P42/nmc tetragonal Hf0.5Zr0.5O2, Ba on 3.12% of cation sites, compensating O vacancies on 1.56% of O sites, in-plane lattice fixed to the polar phase's (001) plane at +3% biaxial strain, most stable orientation of this phase, one Zr16Hf15BaO63 special quasirandom structure by HSE06 on r²SCAN+rVV10 geometries (remark: not checked against measurements; the tetragonal cell is distorted, and is tetragonal only on average) -> highest filled level relative to the polar Pca21 film's (aligned at the anions) -0.16 eV, lowest empty level relative to the polar Pca21 film's (aligned at the anions) 0.43 eV
antipolar Pbca-ZrO2 with 3.12% O-site vacancies that are not charge-compensated, sharing the in-plane lattice of the polar phase's (111) film at +2% biaxial strain, in the orientation where its own energy is lowest, Zr32O62 computational cell by HSE06 on r²SCAN+rVV10 geometries (remark: not checked against measurements) -> highest filled level relative to the polar Pca21 film's (aligned at the anions) 0.10 eV, lowest empty level relative to the polar Pca21 film's (aligned at the anions) -0.14 eV
t-Hf0.5Zr0.5O2 (P42/nmc), in-plane lattice fixed to the polar phase's (011) plane at 0% biaxial strain, most stable orientation of this phase, one Hf16Zr16O64 special quasirandom structure by HSE06 on r²SCAN+rVV10 geometries (remark: not checked against measurements) -> highest filled level relative to the polar Pca21 film's (aligned at the anions) -0.17 eV, lowest empty level relative to the polar Pca21 film's (aligned at the anions) 0.09 eV
P42/nmc tetragonal Hf0.5Zr0.5O2, Zn on 3.12% of cation sites, compensating O vacancies on 1.56% of O sites, in-plane lattice fixed to the polar phase's (111) plane at +2% biaxial strain, most stable orientation of this phase, one Zr16Hf15ZnO63 special quasirandom structure by HSE06 on r²SCAN+rVV10 geometries (remark: not checked against measurements; the tetragonal cell is distorted, and is tetragonal only on average) -> highest filled level relative to the polar Pca21 film's (aligned at the anions) -0.16 eV, lowest empty level relative to the polar Pca21 film's (aligned at the anions) 0.41 eV
titanium-doped HfO2, monoclinic P21/c polymorph, 12.5% cation-site doping, in-plane lattice fixed to the polar phase's (111) plane at +2% biaxial strain, most stable orientation of this phase, one Hf28Ti4O64 special quasirandom structure by HSE06 on r²SCAN+rVV10 geometries (remark: not checked against measurements) -> highest filled level relative to the polar Pca21 film's (aligned at the anions) -0.06 eV, lowest empty level relative to the polar Pca21 film's (aligned at the anions) 0.08 eV
yttrium-doped HfO2 in the polar Pca2_1 phase, Y on 6.25% of cation sites with compensating V_O on 1.56% of O sites, in-plane lattice fixed to the polar phase's (001) plane at +2% biaxial strain, most stable orientation of this phase, one Hf30Y2O63 special quasirandom structure by HSE06 on r²SCAN+rVV10 geometries (remark: not checked against measurements) -> highest filled level relative to the polar Pca21 film's (aligned at the anions) -0.02 eV, lowest empty level relative to the polar Pca21 film's (aligned at the anions) 0.04 eV
antipolar orthorhombic (Pbca) Hf0.5Zr0.5O2 doped with 6.25 cat.% Lu, charge-compensated by oxygen vacancies on 1.56% of the O sites, in-plane lattice fixed to the polar phase's (111) plane at 0% biaxial strain, most stable orientation of this phase, one Hf15Zr15Lu2O63 special quasirandom structure by HSE06 on r²SCAN+rVV10 geometries (remark: not checked against measurements) -> highest filled level relative to the polar Pca21 film's (aligned at the anions) -0.10 eV, lowest empty level relative to the polar Pca21 film's (aligned at the anions) 0.03 eV
antipolar orthorhombic (Pbca) Hf0.5Zr0.5O2 with Ti on 12.5% of the cation sites, clamped to the polar phase's (111) plane at +2% biaxial strain, in its own lowest orientation, one quasi-random Hf14Zr14Ti4O64 cell by HSE06 on r²SCAN+rVV10 geometries (remark: not checked against measurements) -> highest filled level relative to the polar Pca21 film's (aligned at the anions) 0.02 eV, lowest empty level relative to the polar Pca21 film's (aligned at the anions) -0.18 eV
antipolar orthorhombic (Pbca) ZrO2 doped with 6.25 cat.% In, charge-compensated by oxygen vacancies on 1.56% of the O sites, in-plane lattice fixed to the polar phase's (111) plane at 0% biaxial strain, most stable orientation of this phase, one Zr30In2O63 special quasirandom structure by HSE06 on r²SCAN+rVV10 geometries (remark: not checked against measurements) -> highest filled level relative to the polar Pca21 film's (aligned at the anions) -0.10 eV, lowest empty level relative to the polar Pca21 film's (aligned at the anions) -0.10 eV
polar orthorhombic (Pca21) HfO2 with Nd on 6.25% of the cation sites and compensating vacancies on 1.56% of the O sites, clamped to the polar phase's (111) plane at 0% biaxial strain, in its own lowest orientation, one quasi-random Hf30Nd2O63 cell by HSE06 on r²SCAN+rVV10 geometries (remark: not checked against measurements; 4f levels left out) -> highest filled level relative to the polar Pca21 film's (aligned at the anions) 0.00 eV, lowest empty level relative to the polar Pca21 film's (aligned at the anions) 0.00 eV
tetragonal (P42/nmc) ZrO2 with La on 6.25% of the cation sites and Ta on 6.25% of the cation sites, clamped to the polar phase's (001) plane at +2% biaxial strain, in its own lowest orientation, one quasi-random Zr28La2Ta2O64 cell by HSE06 on r²SCAN+rVV10 geometries (remark: not checked against measurements; the tetragonal cell is distorted, and is tetragonal only on average) -> highest filled level relative to the polar Pca21 film's (aligned at the anions) -0.07 eV, lowest empty level relative to the polar Pca21 film's (aligned at the anions) 0.20 eV
antipolar orthorhombic (Pbca) HfO2 doped with 6.25 cat.% Ba, charge-compensated by oxygen vacancies on 3.12% of the O sites, in-plane lattice fixed to the polar phase's (001) plane at 0% biaxial strain, most stable orientation of this phase, one Hf30Ba2O62 special quasirandom structure by HSE06 on r²SCAN+rVV10 geometries (remark: not checked against measurements) -> highest filled level relative to the polar Pca21 film's (aligned at the anions) -0.11 eV, lowest empty level relative to the polar Pca21 film's (aligned at the anions) 0.19 eV